Calculations on In₂GaAl₂As₅ (C2/m) with HSE06 (remark: doubtful: it includes the strain energy of another functional's geometry) yield an energy of mixing from In3Al2As5 and Ga3Al2As5 in the C2/m structure of 7.146 meV/atom.

Calculations on InGa₂Al₂As₅ (Cm) with r2SCAN (remark: doubtful: the cell and its end members may not have kept one structure) yield an energy of mixing from In3Al2As5 and Ga3Al2As5 in the C2/m structure of 7.326 meV/atom.